Calculated properties

r²SCAN gives the Cd_Ag defect in Al₆Ag [No. 166] (substitution level 1/4) a unit-cell edge length a of 2.858 Å, a unit cell dimension c of 48.36 Å, an average nearest-neighbor distance at the 12-coordinate dopant site of 2.883 Å and a relative variation of the volume per atom of 1.062 %.
GGA-PBEsol gives Au₃Ag₅Hf₂ [No. 38] (remark: doubtful: it relaxed to a cell whose proportions differ from the given one's by over 8%) a mean atomic volume of 17.6 Å³/atom.
GGA-PBEsol predicts that the (101̄0) InAu surface [No. 194] (7.4 Å thick film) has a γ_surf of 0.72 J m-2.
r²SCAN+rVV10 predicts that a neutral Al vacancy in MnGaAlO4 [Cmcm] (28-atom cell) (remark: not the ground state) has a total spin moment m_s of the cell of 17 Bohr magnetons and a highest spin moment of any atom of 3.832 Bohr magnetons.